## NiCrO$_{3}$ (space group No. 155)
r2SCAN+U results
density: 5.54 g/cm³
energy above competing phases: 60 meV/atom
states at Fermi level: 0.31 per eV per atom

## Hf$_{2}$OsIrP$_{2}$ (space group No. 189), spin-restricted
r²SCAN results
density: 14.68 g/cm³
cohesive energy: 6.83 eV/atom
states at Fermi level: 0.286 per eV per atom

## HfCoNi (space group No. 107)
r²SCAN results
density: 11.60 g/cm³
energy above competing phases: 179 meV/atom
cohesive energy: 5.48 eV/atom
states at Fermi level: 0.65 per eV per atom

## Fe2TiSi (space group Fm-3m)
r²SCAN results
density: 6.93 g/cm³
energy above competing phases: -37 meV/atom
cohesive energy: 5.20 eV/atom

## K2MnCl6 (space group Fm-3m)
r2SCAN+U results
density: 2.51 g/cm³
energy above competing phases: -31 meV/atom
measured: density = 2.56 g/cm³ (K2PtCl6 type, powder, X-ray density)

## BaSr$_{2}$SiO$_{5}$ (space group No. 140)
r²SCAN results
density: 5.22 g/cm³
energy above competing phases: 5 meV/atom
cohesive energy: 5.94 eV/atom

## Mn$_{6}$NiZnSn (space group No. 156)
r²SCAN results
density: 7.19 g/cm³
energy above competing phases: 29 meV/atom
cohesive energy: 3.28 eV/atom
states at Fermi level: 0.57 per eV per atom

## ZnTh(BO$_{3}$)$_{2}$ (space group No. 122)
r²SCAN results
density: 5.97 g/cm³
energy above competing phases: 66 meV/atom
cohesive energy: 6.53 eV/atom

## Mn$_{3}$Co$_{13}$Be$_{2}$Si$_{2}$ (space group No. 123)
r²SCAN results
density: 7.77 g/cm³
cohesive energy: 4.59 eV/atom
states at Fermi level: 0.68 per eV per atom

## BaCaAlF$_{7}$ (space group No. 113)
r²SCAN results
density: 3.75 g/cm³
energy above competing phases: 127 meV/atom
cohesive energy: 5.39 eV/atom

## Mn$_{2}$BeAl (space group No. 225)
r²SCAN results
density: 5.29 g/cm³
cohesive energy: 3.58 eV/atom

## BaAl$_{2}$O$_{4}$ (space group No. 82)
r²SCAN results
density: 3.80 g/cm³
energy above competing phases: 55 meV/atom
cohesive energy: 6.21 eV/atom
measured: BaAl2O4 (P63): density = 3.99 g/cm³

## Ti$_{3}$V$_{2}$Fe$_{4}$Sn$_{3}$ (space group No. 164)
r²SCAN results
density: 7.40 g/cm³
energy above competing phases: 114 meV/atom
cohesive energy: 4.45 eV/atom
states at Fermi level: 0.63 per eV per atom

## BaCoS$_{2}$ (space group No. 59)
r²SCAN results
density: 4.73 g/cm³
energy above competing phases: 60 meV/atom
cohesive energy: 4.58 eV/atom

## SrTc$_{2}$O$_{6}$ (space group No. 136)
r²SCAN results
density: 5.61 g/cm³
energy above competing phases: 187 meV/atom
cohesive energy: 5.37 eV/atom
states at Fermi level: 0.45 per eV per atom

## YMnAsO (space group No. 129)
r2SCAN+rVV10 results
density: 5.75 g/cm³
energy above competing phases: -71 meV/atom
cohesive energy: 5.61 eV/atom

## Sc$_{2}$CBr (space group No. 166)
r²SCAN results
density: 4.41 g/cm³
energy above competing phases: 14 meV/atom
cohesive energy: 5.42 eV/atom
states at Fermi level: 0.54 per eV per atom

## FeCrO$_{3}$ (space group No. 148)
r2SCAN+U results
density: 5.21 g/cm³
energy above competing phases: 5 meV/atom
measured: FeCrO3 (R-3c): density = 5 g/cm³

## MnNiSn (space group Cmcm)
r²SCAN results
density: 8.38 g/cm³
energy above competing phases: 18 meV/atom
cohesive energy: 3.89 eV/atom
states at Fermi level: 0.27 per eV per atom

## FeF$_{3}$ (space group No. 191)
r2SCAN+U results
density: 3.01 g/cm³
energy above competing phases: 19 meV/atom
measured: FeF3 (D0_12, R-3c): density = 3.52 g/cm³

## MnFe6PtN2 (space group I4/mmm)
r²SCAN results
density: 9.00 g/cm³
energy above competing phases: 32 meV/atom
cohesive energy: 4.86 eV/atom
states at Fermi level: 0.43 per eV per atom

## LiF (space group P63/mmc)
r²SCAN results
density: 2.31 g/cm³
energy above competing phases: 25 meV/atom
cohesive energy: 4.37 eV/atom
measured: LiF (Fm-3m): density = 2.6 g/cm³ (single crystal, 293 K), cohesive energy = 854.33 kJ/mol (standard enthalpy of atomisation at 298 K)

## Heusler Co$_{2}$MnSi (space group No. 225)
r²SCAN results
density: 7.66 g/cm³
energy above competing phases: -122 meV/atom
cohesive energy: 4.83 eV/atom
states at Fermi level: 0.28 per eV per atom

## ZrCuSiAs-type LaMnAsO
r2SCAN+rVV10 results
density: 6.25 g/cm³
energy above competing phases: -186 meV/atom
cohesive energy: 5.62 eV/atom